wurtzite ZnO (P63mc), Al on Zn's site next to Li on Zn's site, charge 0 by r²SCAN (remark: such values missed their lab check, which had only other elements) => initial-state Zn 2p binding-energy shift from the perfect crystal (mean over 2 atoms 2.7 Å from the defect's centre) 0.06 eV, initial-state Zn 2p binding-energy shift from the perfect crystal (one atom 2.8 Å from the defect's centre) 0.04 eV, initial-state Zn 2p binding-energy shift from the perfect crystal (one atom 4.0 Å from the defect's centre, the lower in value of 2 sorts there) -0.19 eV, initial-state Zn 2p binding-energy shift from the perfect crystal (one atom 4.0 Å from the defect's centre, the higher in value of 2 sorts there) 0.22 eV, initial-state Zn 2p binding-energy shift from the perfect crystal (one atom 4.3 Å from the defect's centre) 0.24 eV, initial-state Zn 2p binding-energy shift from the perfect crystal (mean over 2 atoms 4.6 Å from the defect's centre) -0.20 eV
indium gallium zinc oxide (InGaZnO4) (#10), Ga_Zn-Zn_Ga pair, Ga/Zn row ordering, q = 0 by r²SCAN (remark: such values missed their lab check, which had only other elements) => initial-state Zn 2p binding-energy shift from the perfect crystal (one atom 1.6 Å from the defect's centre) -0.03 eV, initial-state Ga 2p binding-energy shift from the perfect crystal (one atom 1.6 Å from the defect's centre) 0.12 eV, initial-state Ga 2p binding-energy shift from the perfect crystal (one atom 2.8 Å from the defect's centre, the lower in value of 2 sorts there) -0.11 eV, initial-state Ga 2p binding-energy shift from the perfect crystal (one atom 2.8 Å from the defect's centre, the higher in value of 2 sorts there) 0.13 eV, initial-state Zn 2p binding-energy shift from the perfect crystal (one atom 2.8 Å from the defect's centre, the lower in value of 2 sorts there) -0.12 eV, initial-state Zn 2p binding-energy shift from the perfect crystal (one atom 2.8 Å from the defect's centre, the higher in value of 2 sorts there) 0.10 eV